{"formula": "Hf2NbC3", "sg": "P-3m1, #164", "case": "uniaxially strained by +0.8% along [0001]", "xc": "r²SCAN", "average strain perpendicular to the loading direction [%]": -0.163}
{"formula": "ordered Ga0.75Al0.25N", "sg": "R3m, #160", "case": "uniaxially strained by +1.6% along [11-20]", "xc": "HSE06", "average strain perpendicular to the loading direction [%]": -0.400}